{"compound": "clean (101̄0) facet of GaN", "system": "ordered monolayer of the amine C8H19N (R-NH2 → RNH2*, R = octyl), 3.04 molecules per nm², 1 per cell", "method": "rev-vdW-DF2", "remark": "this kind of calculation missed its lab check; such tilts were far too large; protons moved, so the layer isn't quite the equation's product", "θ_tilt of the chains (vs surface normal) [degrees]": 59}
{"compound": "bare Pt(111) surface", "system": "ordered monolayer of the phosphonic acid C11H23O3P (R-PO(OH)2 → RPO3H* + ½ H2, R = undec-10-enyl), 3.75 molecules per nm², 1 per cell", "method": "rev-vdW-DF2", "remark": "this kind of calculation missed its lab check; such tilts were far too large", "θ_tilt of the chains (vs surface normal) [degrees]": 51}
{"compound": "bare Au(111)", "system": "ordered monolayer of the sulfonic acid C4H10O3S (R-SO3H → RSO3* + ½ H2, R = butyl), 3.43 molecules per nm², 1 per cell", "method": "rev-vdW-DF2", "remark": "this kind of calculation missed its lab check; such tilts were far too large; without the herringbone reconstruction", "θ_tilt of the chains (vs surface normal) [degrees]": 49}
{"compound": "clean (110) facet of NiAl", "system": "ordered monolayer of the phosphonic acid C10H6F17O3P (R-PO(OH)2 → RPO3H* + ½ H2, R = 1H,1H,2H,2H-perfluorodecyl), 2.89 molecules per nm², 1 per cell", "method": "rev-vdW-DF2", "remark": "this kind of calculation missed its lab check; such tilts were far too large", "θ_tilt of the chains (vs surface normal) [degrees]": 49}
{"compound": "bare Ta(110) surface", "system": "ordered monolayer of the alcohol C18H38O (R-OH → RO* + ½ H2, R = octadecyl), 4.35 molecules per nm², 1 per cell", "method": "rev-vdW-DF2", "remark": "this kind of calculation missed its lab check; such tilts were far too large", "θ_tilt of the chains (vs surface normal) [degrees]": 37}
{"compound": "clean (110) facet of RuAl", "system": "ordered monolayer of the amine C10H6F17N (R-NH2 → RNH2*, R = 1H,1H,2H,2H-perfluorodecyl), 2.66 molecules per nm², 1 per cell", "method": "rev-vdW-DF2", "remark": "this kind of calculation missed its lab check; r2SCAN+rVV10's magnetism here may be an artefact; such tilts were far too large", "θ_tilt of the chains (vs surface normal) [degrees]": 50}
{"compound": "bare Al(111) surface", "system": "ordered monolayer of the sulfonic acid C6H6O3S (R-SO3H → RSO3* + ½ H2, R = phenyl), 3.63 molecules per nm², 1 per cell", "method": "rev-vdW-DF2", "remark": "this kind of calculation missed its lab check; such tilts were far too large", "θ_tilt of the chains (vs surface normal) [degrees]": 31}